Calculations on diamond (C) ((111) in-plane biaxial strain of +0.75%) with PET-OMat-S+D3(BJ) (machine-learned potential) yield a ΔE vs. the undeformed cell of 2.362 meV atom⁻¹ and a mean in-plane normal stress in the tension-positive convention of 8.868 GPa.

Calculations on hexagonal SnZnSc₂O₆ (P6̄m2) with MACE-MPA-0+D3(BJ) (machine-learned potential) yield a lowest ω_opt(Γ) (< 0 if imaginary) of -41.16 1/cm.

Calculations on monoclinic Bi₅Sb₃Te₁₂ (Pm) with GFN1-xTB (tight binding) (remark: doubtful: it relaxed to a cell whose proportions differ from the given one's by over 8%) yield an average volume per atom of 28.0 Å³/atom.

Calculations on a 2D form of Sn₃Se₅S (+1% in-plane biaxial strain) with LAK (remark: doubtful) yield an E_vac − E_CBM of 5.21 eV.